rVV10 predicts that Cl [Fmmm, No. 69] (at a pressure of 2 GPa) has a minimum optical phonon frequency ω_min at the Γ point (imaginary modes negative) of -47.64 cm⁻¹. r²SCAN predicts that the ruthenium iridium silicide Ru₂IrSi₃ [P4/mmm, No. 123] has a cell parameter a of 2.956 Å, a unit-cell parameter c of 8.696 Å, a crystal density of 10.46 g/cm³ and a nearest-neighbor distance averaged over all atoms of 2.532 Å.